Simulation summary

[DFT-r2SCAN] threefold-coordinated Si atom (neighbors Ge, O and Si) with H added near the interface of HfO2/SiO2 on Si0.5Ge0.5(001) biaxially strained to match Si, 0.4 Å deep in Si0.5Ge0.5 from interface 4, the bottom (001) face of Si0.5Ge0.5 in contact with SiO2 (remark: one site in one model; a lower structure may be missing; the same calculation in HSE06 missed its lab check): binding energy (positive if bound) relative to interstitial H 6.7 Å into the Si0.5Ge0.5 (Fermi level at mid-gap of Si0.5Ge0.5) = 2.65 eV, binding energy (positive if bound) relative to interstitial H 6.7 Å into the Si0.5Ge0.5 (Fermi level at the CBM of Si0.5Ge0.5) = 2.33 eV